DFT results

Task: estimate the DFT (PBEsol) result for Fe<sub>6</sub>Pd<sub>8</sub>CoNi intermetallic (space group Cmmm).
Answer: bulk modulus 199 GPa